First-principles data

the gas-phase reaction Zn(tBu)Cl → ZnHCl + Me2C=CH2 was studied in PBE0-D3(BJ), where its size of the imaginary frequency along the reaction coordinate at the transition state equals 940 cm^-1, its d(C-H) of the breaking bond in the transition state equals 1.639 Å, its d(Zn-C) of the breaking bond in the transition state equals 2.060 Å and its R$_{TS}$(Zn-H) for bond formation equals 1.674 Å.
the gas-phase reaction WCl6 + H2 → WHCl5 + HCl was studied in PBE0-D3(BJ), where its size of the imaginary frequency along the reaction coordinate at the transition state equals 92 cm^-1, its H···H separation in the TS geometry for the bond undergoing cleavage equals 0.879 Å, its d(W-Cl) of the breaking bond in the transition state equals 2.572 Å, its R$_{TS}$(Cl-H) for bond formation equals 1.753 Å and its R$_{TS}$(W-H) for bond formation equals 1.859 Å.
the gas-phase reaction TiEt4 + H2O → TiEt3(OH) + C2H6 was studied in PBE0-D3(BJ), where its size of the imaginary frequency along the reaction coordinate at the transition state equals 777 cm^-1, its d(O-H) of the breaking bond in the transition state equals 1.116 Å, its d(Ti-C) of the breaking bond in the transition state equals 2.302 Å, its R$_{TS}$(C-H) for bond formation equals 1.526 Å and its R$_{TS}$(Ti-O) for bond formation equals 2.098 Å.
the gas-phase reaction W((CH3)3CN)2(N(CH3)2)2 → WH((CH3)3CN)2(N(CH3)2) + CH3NCH2 was studied in PBE0-D3(BJ), where its imaginary-mode wavenumber at the first-order saddle point, sign dropped equals 173 cm^-1, its C–H distance in the transition state, breaking bond equals 1.93 Å, its W–N distance in the transition state, breaking bond equals 2.351 Å and its r(W···H) of the newly forming bond in the transition structure equals 1.825 Å.
the gas-phase reaction Ta(OMe)5 + H2O → Ta(OH)(OMe)4 + MeOH was studied in PBE0-D3(BJ), where its size of the imaginary frequency along the reaction coordinate at the transition state equals 827 cm^-1, its d(O-H) of the breaking bond in the transition state equals 1.193 Å, its d(Ta-O) of the breaking bond in the transition state equals 2.169 Å, its R$_{TS}$(O-H) for bond formation equals 1.220 Å and its R$_{TS}$(Ta-O) for bond formation equals 2.203 Å.
the gas-phase reaction Cu(NEtMe) → CuH + MeN=CHMe was studied in PBE0-D3(BJ), where its size of the imaginary frequency along the reaction coordinate at the transition state equals 987 cm^-1, its d(C-H) of the breaking bond in the transition state equals 1.488 Å, its d(Cu-N) of the breaking bond in the transition state equals 1.963 Å and its R$_{TS}$(Cu-H) for bond formation equals 1.638 Å.
the gas-phase reaction ZnH(vinyl) → ZnH2 + C2H2 was studied in PBE0-D3(BJ), where its size of the imaginary frequency along the reaction coordinate at the transition state equals 774 cm^-1, its d(C-H) of the breaking bond in the transition state equals 1.817 Å, its d(Zn-C) of the breaking bond in the transition state equals 2.069 Å and its R$_{TS}$(Zn-H) for bond formation equals 1.613 Å.
Within PBE0-D3(BJ), the gas-phase reaction Si(OH)(OtBu)3 + H2O → Si(OH)2(OtBu)2 + tBuOH is found to have a size of the imaginary frequency along the reaction coordinate at the transition state of 567 cm^-1, a d(O-H) of the breaking bond in the transition state of 1.345 Å, a d(Si-O) of the breaking bond in the transition state of 1.819 Å, a R$_{TS}$(O-H) for bond formation of 1.085 Å and a R$_{TS}$(Si-O) for bond formation of 1.939 Å.
the gas-phase reaction Ti(NEtMe)4 → Ti(NHMe)(NEtMe)3 + C2H4 was studied in PBE0-D3(BJ), where its size of the imaginary frequency along the reaction coordinate at the transition state equals 1033 cm^-1, its d(C-H) of the breaking bond in the transition state equals 1.703 Å, its d(N-C) of the breaking bond in the transition state equals 1.529 Å and its R$_{TS}$(N-H) for bond formation equals 1.158 Å.
Within PBE0-D3(BJ), the gas-phase reaction MoO2(NMe2)2 → MoO2H(NMe2) + MeN=CH2 is found to have a size of the imaginary frequency along the reaction coordinate at the transition state of 248 cm^-1, a d(C-H) of the breaking bond in the transition state of 1.782 Å, a d(Mo-N) of the breaking bond in the transition state of 2.288 Å and a R$_{TS}$(Mo-H) for bond formation of 1.793 Å.
the gas-phase reaction SeH(NEt2) → Se + HNEt2 was studied in PBE0-D3(BJ), where its size of the imaginary frequency along the reaction coordinate at the transition state equals 1484 cm^-1, its d(Se-H) of the breaking bond in the transition state equals 1.567 Å, its d(Se-N) of the breaking bond in the transition state equals 1.994 Å and its R$_{TS}$(N-H) for bond formation equals 1.439 Å.
Within PBE0-D3(BJ), the gas-phase reaction SiH3(NsBu2) + H2O → SiH3(OH) + HNsBu2 is found to have a size of the imaginary frequency along the reaction coordinate at the transition state of 1091 cm^-1, a d(O-H) of the breaking bond in the transition state of 1.256 Å, a d(Si-N) of the breaking bond in the transition state of 1.859 Å, a R$_{TS}$(N-H) for bond formation of 1.234 Å and a R$_{TS}$(Si-O) for bond formation of 2.138 Å.
Within PBE0-D3(BJ), the gas-phase reaction GeH3(OEt) → GeH4 + MeCHO is found to have a size of the imaginary frequency along the reaction coordinate at the transition state of 811 cm^-1, a d(C-H) of the breaking bond in the transition state of 1.356 Å, a d(Ge-O) of the breaking bond in the transition state of 2.183 Å and a R$_{TS}$(Ge-H) for bond formation of 1.721 Å.
Within PBE0-D3(BJ), the gas-phase reaction Ag(iPr-amd) + H2O → Ag(OH) + HiPr-amd (iPr-amd: N,N'-diisopropylacetamidinato) is found to have a size of the imaginary frequency along the reaction coordinate at the transition state of 704 cm^-1, a d(O-H) of the breaking bond in the transition state of 1.159 Å, a d(Ag-N) of the breaking bond in the transition state of 2.979 Å, a R$_{TS}$(N-H) for bond formation of 1.357 Å and a R$_{TS}$(Ag-O) for bond formation of 2.221 Å.
the gas-phase reaction GaH2(OEt) → GaH2(OH) + C2H4 was studied in PBE0-D3(BJ), where its size of the imaginary frequency along the reaction coordinate at the transition state equals 1783 cm^-1, its d(C-H) of the breaking bond in the transition state equals 1.458 Å, its d(O-C) of the breaking bond in the transition state equals 1.803 Å and its R$_{TS}$(O-H) for bond formation equals 1.204 Å.
Within PBE0-D3(BJ), the gas-phase reaction InMe2(tBu) → InHMe2 + Me2C=CH2 is found to have a size of the imaginary frequency along the reaction coordinate at the transition state of 958 cm^-1, a d(C-H) of the breaking bond in the transition state of 1.624 Å, a d(In-C) of the breaking bond in the transition state of 2.406 Å and a R$_{TS}$(In-H) for bond formation of 1.881 Å.
Within PBE0-D3(BJ), the gas-phase reaction WOF4 + SiH4 → W(O)HF3 + SiH3F is found to have a size of the imaginary frequency along the reaction coordinate at the transition state of 295 cm^-1, a d(Si-H) of the breaking bond in the transition state of 1.692 Å, a d(W-F) of the breaking bond in the transition state of 2.071 Å, a R$_{TS}$(W-H) for bond formation of 1.919 Å and a R$_{TS}$(F-Si) for bond formation of 1.862 Å.
Within PBE0-D3(BJ), the gas-phase reaction WHBr4 → WBr3 + HBr is found to have a size of the imaginary frequency along the reaction coordinate at the transition state of 503 cm^-1, a d(W-H) of the breaking bond in the transition state of 2.616 Å, a d(W-Br) of the breaking bond in the transition state of 2.841 Å and a R$_{TS}$(Br-H) for bond formation of 1.441 Å.
the gas-phase reaction Ni(dmamp)2 + H2 → NiH(dmamp) + Hdmamp (dmamp: 1-dimethylamino-2-methyl-2-propoxo) was studied in PBE0-D3(BJ) (remark: a ground state's spin is unsure), where its size of the imaginary frequency along the reaction coordinate at the transition state equals 1152 cm^-1, its H···H separation in the TS geometry for the bond undergoing cleavage equals 1.050 Å, its d(Ni-O) of the breaking bond in the transition state equals 2.127 Å, its R$_{TS}$(O-H) for bond formation equals 1.216 Å and its R$_{TS}$(Ni-H) for bond formation equals 1.852 Å.
the gas-phase reaction Ti(N(CH3)2)3Cp → Ti(CH3NCH2)(N(CH3)2)Cp + HN(CH3)2 was studied in PBE0-D3(BJ), where its imaginary-mode wavenumber at the first-order saddle point, sign dropped equals 1425 cm^-1, its C–H distance in the transition state, breaking bond equals 1.446 Å, its Ti–N distance in the transition state, breaking bond equals 2.131 Å and its r(N···H) of the newly forming bond in the transition structure equals 1.307 Å.
the gas-phase reaction SeH(CF3) → Se + CHF3 was studied in ωB97M-V, where its size of the imaginary frequency along the reaction coordinate at the transition state equals 690 cm^-1, its d(Se-H) of the breaking bond in the transition state equals 1.632 Å, its d(Se-C) of the breaking bond in the transition state equals 2.487 Å and its R$_{TS}$(C-H) for bond formation equals 1.239 Å.
Within PBE0-D3(BJ), the gas-phase reaction Sc(OtBu)3 → Sc(OH)(OtBu)2 + Me2C=CH2 is found to have a size of the imaginary frequency along the reaction coordinate at the transition state of 1874 cm^-1, a d(C-H) of the breaking bond in the transition state of 1.318 Å, a d(O-C) of the breaking bond in the transition state of 2.020 Å and a R$_{TS}$(O-H) for bond formation of 1.326 Å.
the gas-phase reaction La(nPr)3 → LaH(nPr)2 + propene was studied in PBE0-D3(BJ), where its size of the imaginary frequency along the reaction coordinate at the transition state equals 303 cm^-1, its d(C-H) of the breaking bond in the transition state equals 2.061 Å, its d(La-C) of the breaking bond in the transition state equals 2.788 Å and its R$_{TS}$(La-H) for bond formation equals 2.153 Å.
the gas-phase reaction Se(NEtMe)2 → Se(NHMe)(NEtMe) + C2H4 was studied in PBE0-D3(BJ), where its size of the imaginary frequency along the reaction coordinate at the transition state equals 1091 cm^-1, its d(C-H) of the breaking bond in the transition state equals 1.708 Å, its d(N-C) of the breaking bond in the transition state equals 1.547 Å and its R$_{TS}$(N-H) for bond formation equals 1.148 Å.